Simulation summary

HSE06 on r²SCAN geometries run on non-crystalline InGaZnO4 formed by cooling at 270 kelvin per picosecond, O atom (bonded to 1 In, 1 Ga and 1 Zn; 2.83 Å from the defect) at interstitial H (charge -1; as H on metal; nearest metals Zn at 1.7 Å, In at 1.8 Å, Ga at 2.5 Å, Zn at 3.3 Å and Zn at 3.3 Å) (remark: such values missed their lab check; a learned potential made the glass; usually not the lowest form at this charge) finished: nuclear quadrupole coupling constant C_Q of ¹⁷O = 5.36 MHz
DFT (r2SCAN) run on alpha-quartz silica, C(Si)-Sn(Si) associate, charge 0, C1 symmetry, local vibrational mode: the highest of 5, in a phonon gap (remark: the structure may be metastable in r2SCAN) finished: kinetic energy distribution (KED) fraction for the C atom in the defect = 0.36, fraction of the mode's kinetic energy on a nearby O atom (larger contribution of 2 such atoms) = 0.24, kinetic energy fraction of the mode localized on a Si atom near the defect = 0.09, mode kinetic energy fraction on the smaller contributor of 2 nearby O atoms = 0.07, mode kinetic energy fraction on O at 1.39 Å from the defect C atom (higher value of 2 such neighbors) = 0.06, kinetic energy distribution (KED) fraction for the more weakly contributing of 2 O atoms located 1.39 Å from the defect C = 0.05